Formula & System & Method & Remark & Result \\
\hline
amorphous SiO$_{2}$ with 4.1 OH/nm² & reaction O-H* + Si(NCO)4 → O-Si(NCO)3* + HNCO, at a gas pressure of 10 Pa, in a 1.45 nm² simulation cell & transition-state theory on r2SCAN+rVV10 & this method missed its lab check on sticking probabilities; one patch of a glass that a learned potential made; the adsorbed and transition states count from slightly different forms of the surface; the slab has a lower form & Arrhenius activation energy for reaction from the adsorbed state (250 °C) 1.22 eV; base-10 logarithm of the Arrhenius A factor for reaction from the adsorbed precursor state in s⁻¹ at 250 °C 12.1; log k (base 10, k in s⁻¹) for the surface reaction from the adsorbed state at 250 °C 0.4 \\
hydroxylated monoclinic HfO$_{2}$(001) (bridging OH density 7.6 nm⁻²) & band of the bend of OH bonded to two Hf (the 2nd highest in wavenumber of 3 such; 4 modes per cell) at the reacting site before the step O-H* + HfCl4 → O-HfCl3* + HCl, simulation cell of 1.1 nm² & PBEsol & not checked against measurements & infrared intensity per cell for polarization perpendicular to the surface 5.3 km/mol \\
a-InGaZnO$_{4}$ at a low density of 4.75 g/cm³ & O atom (neighbours Zn at 1.90 Å (which has 4 O), In at 2.03 Å (4 O), In at 2.05 Å (5 O); 2.44 Å from the defect) at an O vacancy (charge +1; the missing O was bonded to 3 In; nearest metals In at 2.2 Å, In at 2.3 Å, In at 3.0 Å, Zn at 3.2 Å and In at 3.7 Å) & r2SCAN & not checked against measurements; a learned potential made the glass; this form is never the stable one in HSE06 & ¹⁷O isotropic hfcc -77.6 MHz; ¹⁷O hyperfine principal value (smallest in magnitude) -69.3 MHz; intermediate-magnitude principal component of the oxygen-17 hyperfine interaction -70.3 MHz; principal ¹⁷O HFCC (largest in magnitude) -93.2 MHz \\
chain-C6 adsorbed on Ni/Si-terminated NiSi(111) & chain-C6: a chain of bare carbon atoms & rev-vdW-DF2 & the surface itself rearranges & net adsorbate charge (Bader partitioning of the electron density) -4.74 e; Δφ on adsorption at 1.16 nm² per adsorbate -0.14 eV; largest harmonic frequency of the adsorbed species 1650 cm-1 \\
CCC* dissociation into C2* and C* on Mo(321) & - & r2SCAN+rVV10//rev-vdW-DF2 & not checked against measurements & ΔE of reaction with adsorbates at infinite separation -0.53 eV \\
argon–lutetium neutral-atom pair in isolation & most stable electronic state found & scalar-relativistic r2SCAN & - & highest occupied molecular orbital energy at a separation of 0.7 Å -3.40 eV; highest occupied molecular orbital energy at a separation of 0.8 Å -3.69 eV; highest occupied molecular orbital energy at a separation of 0.9 Å -3.15 eV; highest occupied molecular orbital energy at a separation of 1 Å -3.43 eV; highest occupied molecular orbital energy at a separation of 1.1 Å -3.82 eV; highest occupied molecular orbital energy at a separation of 1.2 Å -3.56 eV \\
clean Ru(0001) surface & reaction [C4H9S]* + MoCl5 → Cl* + [C4H9S]MoCl4 at a full inhibitor layer of butanethiol (bound by BuSH → C4H9S* + ½ H2; 5.7 per nm²), at a gas pressure of 10 Pa, in a 1.57 nm² simulation cell & transition-state theory on optB88-vdW//r2SCAN+rVV10 & not checked against measurements; each molecule is taken to wait as the bound ion; from a constrained structure, not a true saddle; the adsorbed precursor is ionized, so this holds only at about one per cell; the top may be a constrained point on the way into the layer; with estimated vibrations & log k (base 10, k in s⁻¹) for the surface reaction from the adsorbed state at 400 °C -6.5 \\
OH/H-terminated Si(100)-(2×1) (one of each per dimer, all OH on the same side of the dimer row) & C atom (in C2HF3O2; bonded to 2 O and C, and to Si of the surface) of reacted CF3COOH (inserted into a surface Si-Si bond), at a coverage of 0.85/nm² & PBEsol ΔSCF on r2SCAN+rVV10 geometries & other products may be lower & BE(C 1s) relative to E$_{vac}$ of the surface prior to adsorption (single-line experimental calibration) 292.25 eV \\
the aqueous oxidation of the Ge-H bond of GeF3-H by HO2⁻ & 3 further explicit waters, etchant at 1 mol/L, multistep oxidation & LC-ωPBE-D3(BJ)/SMD//B3LYP-D4 & this method missed its lab check; ωB97M-V's barriers for Ge and SiGe are far above those from measured etch rates & Δ‡G at 25 °C (greatest increase from the reactants or any preceding local minimum, counting those off the path) 133.9 kJ/mol; log10 k (Eyring, per bond, k in s⁻¹, 25 °C, 1 M etchant) -10.7 \\
gaseous Co(EtCp) & name: (ethylcyclopentadienyl)cobalt & ωB97M-V//ωB97X-D3(BJ) & - & ground-state multiplicity 3 \\
electron-impact ion-pair formation from gas-phase HSCH$_{2}$CH$_{2}$SH yielding rearranged CH$_{2}$CH$_{2}$SH⁺ and the SH⁻ anion & parent molecule: 1,2-ethanedithiol & r2SCAN-D4//ωB97X-D3(BJ) & not checked against measurements & 0 K thermochemical threshold energy 7.48 eV \\
reaction 2 Ru(CO)5(g) + 3/2 Si2H6(g) → Ru2Si3(s) + 10 CO(g) + 9/2 H2(g) & - & optB88-vdW//rev-vdW-DF2 & this method missed its lab check, putting depositions too far uphill & ΔE$_{rxn}$ (electronic) 3.34 eV; Gibbs free energy change at 200 °C for gaseous reactants and products each at 1 bar -3.96 eV; Gibbs free energy change at 300 °C for gaseous reactants and products each at 1 bar -5.34 eV; Gibbs free energy change at 400 °C for gaseous reactants and products each at 1 bar -6.71 eV \\
bare, unpassivated amorphous Al$_{2}$O$_{3}$ & C atom (bonded to 3 H and Al; one of 2 alike) of intact adsorbed AlMe2Cl, at a coverage of 0.90/nm² & r2SCAN on r2SCAN+rVV10 geometries & one small patch, and a learned potential made the glass; at best metastable, as a reacted form is lower & atoms-in-molecules (AIM) charge on C in the ground state -0.75 e; C Bader charge (core-hole state, incl. hole charge) -1.40 e; number of electrons gained by the adsorbate on core-hole formation from Bader analysis, which overestimates the charge transfer 0.06; full span of initial-state C 1s XPS shifts within the set of like atoms (highest − lowest) 0.20 eV \\
pristine (001) facet of C54-type TiSi$_{2}$ & Ga atom (bonded to 3 C, and to Si and Ti of the surface) of intact adsorbed GaEt3, at a coverage of 0.64/nm² & RPBE ΔSCF on r2SCAN+rVV10 geometries & its lab check passed, but had no case like this; the thin slab distorts; the surface is metastable, as it has a lower form; its calibration, in a metal, may not carry over; at best metastable, as a reacted form is lower & Ga 2p3/2 XPS peak position on a Fermi-referenced binding-energy scale calibrated with one measured line 1116.10 eV \\
gas-phase dissociative ionization e⁻ + AlMe3(CO) → AlMe3⁺ + CO + 2 e⁻ & - & CCSD(T)//ωB97X-D3(BJ) & not checked against measurements & 0 K thermochemical threshold energy 9.26 eV \\
amorphous silicon nitride with 20 at.% incorporated H (SiN:H, simulated as Si$_{44}$N$_{62}$H$_{26}$) & one CO molecule, guest in the most stable position of one cell, its centre 2.91 Å from the nearest atom of the empty glass, nearest guest–host pair C–H at 2.39 Å & r2SCAN+rVV10 & not checked against measurements; the glass is a bond-switching model; for the intact gas, which may also react with the glass & solution energy E$_{sol}$ (gas-phase reference, negative = bound) -0.41 eV; solution-energy zero-point correction ΔE$_{ZPE}$ 0.02 eV \\